{"formula": "orthorhombic V3Si2O8", "sg": "No. 64", "xc": "DFT-HSE06", "calculated E_gap [eV]": 1.77}
{"formula": "orthorhombic Mo3Mn3B8", "sg": "No. 25", "xc": "DFT-r2SCAN", "total magnetic moment per atom [μB per atom]": 0.00}